Computed values

formula; space group; theory; remark; formation energy [eV per atom]
tetragonal IrLaSi₃; I4mm, #107; PW91; doubtful: it includes the strain energy of another functional's geometry; -0.8
RhIrAgCu; P3m1; PET-MAD-S 1.6 (machine-learned potential); -; 0.1
tetragonal C₂SiTi; P-4m2, #115; BLYP; -; -0.2
NaLi2Y3S6; C2/m; PBEsol; -; -1.9
HfWRuC; P-6m2; SCAN; doubtful: it includes the strain energy of another functional's geometry; -0.3
trigonal BeS₃Zn₂; P3m1, #156; PBEsol; -; -0.9
trigonal CHf₂N₂Nb; P3m1, #156; vdW-DF-cx; doubtful: it includes the strain energy of another functional's geometry; -1.7
NiPt3Al4; Im-3m; PBEsol; -; -0.9